Compound	Symmetry	Method	Result
Sr2VO4F	C2/c	r2SCAN	mean atomic volume 16.4 Å^3/atom
SrAcFeTaO6	P-1	r²SCAN+U	density 8.07 g cm⁻³
Fe4GaS8(100) surface	F-43m	r2SCAN	surface formation energy 0.17 J/m²
Cu3PdO4	Fmmm	r²SCAN+U	net spin moment 0.00 μB per atom
Fe4Sb	I4/mmm	r2SCAN	mean atomic volume 14.0 Å^3/atom
Hf3Mn2GaN	Fd-3m	r2SCAN	rigidity modulus 101 GPa; Young's modulus 244 GPa
Mn2MoF7	C222_1	r²SCAN+U	rigidity modulus 25 GPa; Young's modulus 68 GPa
ZnSnSbAs(0001) surface	R3m	r²SCAN+rVV10	surface formation energy 0.47 J/m²